According to DFT (LDA), AlB2-type B2Y has a N(E) within ~0.4 eV of EF of 0.341 states/eV per atom. According to DFT-r2SCAN, a substitutional Sn impurity at the Ga site in rock-salt GaTe (substitution level 1/27) (remark: doubtful) has a N(E) within ~0.4 eV of EF of 0.472 states/eV per atom. According to DFT-PBEsol, a substitutional Zn impurity at the As site in As2BiSr5 (Fmmm) (substitution level 1/8) has a N(E) within ~0.4 eV of EF of 0.416 states/eV per atom. According to r2SCAN+SOC, a neutral La self-interstitial in LaPt3Sn (P4mm) (simulation box of 30 atoms) has a N(E) within ~0.4 eV of EF of 0.458 states/eV per atom. According to r2SCAN+SOC, a neutral Pt antisite on the Hf site in BiHf2Pt9 (P4/mmm) (simulation box of 24 atoms) has a N(E) within ~0.4 eV of EF of 0.566 states/eV per atom. At the rVV10 level, a neutral missing Zr atom in Hf2S10TaZr2 (P-3m1) (simulation box of 45 atoms) shows a N(E) within ~0.4 eV of EF of 0.397 states/eV per atom. At the mBEEF level, a neutral missing Rh atom (next to 2 Al and 10 Rh) in AlRh7 (Fm-3m) (simulation box of 32 atoms) shows a N(E) within ~0.4 eV of EF of 0.937 states/eV per atom. At the DFT-HSE06 level, a neutral Sb antisite on the Ti site in Nb2SbTi (P4_2/mmc) (simulation box of 32 atoms) shows a N(E) within ~0.4 eV of EF of 0.628 states/eV per atom. According to DFT-r2SCAN, AlPt2 (Pnma) has a N(E) within ~0.4 eV of EF of 0.348 states/eV per atom. According to DFT-PBEsol, a neutral W antisite on the Ta site (site 3 of 3) in Ta5Ti5W2 (C2/m) (simulation box of 36 atoms) has a N(E) within ~0.4 eV of EF of 1.339 states/eV per atom. At the DFT (LDA) level, HfVS4 (P-3m1) shows a N(E) within ~0.4 eV of EF of 0.460 states/eV per atom, a spin polarization near EF of 71.68 % and a largest on-site spin moment of 1.122 μ_B. According to DFT-r2SCAN, AuBi2Pd3Sb6 (R-3) has a N(E) within ~0.4 eV of EF of 0.385 states/eV per atom. At the MS0 level, a neutral missing Ca atom (next to 3 Ca, 1 Mg and 12 Pd) in Ca3MgPd8 (P1) (simulation box of 36 atoms) shows a N(E) within ~0.4 eV of EF of 0.519 states/eV per atom. At the DFT-HSE06 level, a neutral N vacancy in HfMoN (P3m1) (27-atom cell) shows a N(E) within ~0.4 eV of EF of 0.270 states/eV per atom. According to DFT-r2SCAN, a substitutional Zr impurity at the Sc site (next to 5 As and 1 Te) in As3Sc4Te (Cmmm) (substitution level 1/16) has a N(E) within ~0.4 eV of EF of 0.324 states/eV per atom. At the DFT-HSE06 level, a neutral Sr-on-Ca antisite in SrCa2Ir (Cmcm) (24-atom cell) shows a N(E) within ~0.4 eV of EF of 0.437 states/eV per atom.